Calculations on trigonal Sn3Ge2C (space group P3m1, no. 156) (biaxial ε_∥ = -3.6%, (0001) plane) with rev-vdW-DF2 yield an electronic DOS in a window of about ±0.2 eV centered on the Fermi energy of 0.294 states/eV per atom, an energy relative to the unstrained structure of 28.07 meV per atom and an average of the two in-plane principal stresses (tension taken as positive) of -5.220 GPa. With DFT-PBEsol, we obtain for PbSi3C2Ge2 (space group P3m1) (at 6 GPa) an electronic DOS in a window of about ±0.2 eV centered on the Fermi energy of 0.180 states/eV per atom. Calculations on tetragonal Ni2Cu3Al5 (space group P4/mmm, no. 123) (sheared by +4.5% between the [001] and [100] axes) with DFT-PBE yield an electronic DOS in a window of about ±0.2 eV centered on the Fermi energy of 0.230 states/eV per atom, an energy relative to the unstrained structure of 8.081 meV per atom and a shear stress τ of 4.604 GPa. Calculations on a 2D form of tantalum ditelluride with MS2 yield an electronic DOS in a window of about ±0.2 eV centered on the Fermi energy of 0.658 states/eV per atom. With optB88-vdW, we obtain for rhombohedral RuNi (space group R-3m, no. 166) (biaxial ε_∥ = +1%, (0001) plane) an electronic DOS in a window of about ±0.2 eV centered on the Fermi energy of 1.449 states/eV per atom, a mean Fermi velocity ⟨v_F⟩ of 3.509 10⁵ m/s, an energy relative to the unstrained structure of 4.136 meV per atom and an average of the two in-plane principal stresses (tension taken as positive) of 4.932 GPa. With DFT-PBE, we obtain for hexagonal Li6CSe (space group P-6m2, no. 187) an electronic DOS in a window of about ±0.2 eV centered on the Fermi energy of 0.105 states/eV per atom. With DFT-PBE, we obtain for rhombohedral iron sesquisulfide (space group R-3c, no. 167) (ε_[0001] = -1.5%, uniaxial) (remark: doubtful) an electronic DOS in a window of about ±0.2 eV centered on the Fermi energy of 0.417 states/eV per atom. Calculations on tetragonal La2Cu2Ag (space group P4/mbm, no. 127) with DFT-PBE (remark: doubtful) yield an electronic DOS in a window of about ±0.2 eV centered on the Fermi energy of 0.707 states/eV per atom.